Simulation summary

| crystal | case | theory | remark | result |
|---|---|---|---|---|
| otherwise H-covered 4H-SiC(000-1) with bilayer steps | reaction SiH3CH3(g) → SiH2CH3* + H* (dissociative adsorption) at two neighbouring atoms of a step's edge (bare Si and bare Si), 2.62 nm² cell | r2SCAN+rVV10 | this method missed its lab check on barriers; a barrierless path may exist; a spin crossing wasn't calculated; a structure isn't fully relaxed; its electronic state is in doubt | transition-state energy (relative to the separated reactants) -0.19 eV |
| aqueous SiF3-SnH3 + HF reaction (Si–Sn cleavage, SiGeSn cluster model) | associative attack at 1 molar etchant, with 3 more water molecules included explicitly | PBE0-D3(BJ)/SMD//B3LYP-D4 | this method missed its lab check | Gibbs energy of the reactant complex relative to the separated reactants (25 °C) 31.7 kJ/mol; Gibbs energy of the first transition state relative to the separated reactants (Si-F forms and 2 H transfers, 25 °C) 36.3 kJ/mol; Gibbs energy of the first intermediate relative to the separated reactants (adduct, 25 °C) 5.8 kJ/mol; Gibbs energy of the second transition state relative to the separated reactants (Si-Sn breaks, 25 °C) 57.4 kJ/mol; Gibbs energy of the second intermediate relative to the separated reactants (with the bond broken and a new group on the center, 25 °C) 50.7 kJ/mol; Gibbs energy of the third intermediate relative to the separated reactants (with the bond broken and a new group on the center, 25 °C) 41.6 kJ/mol |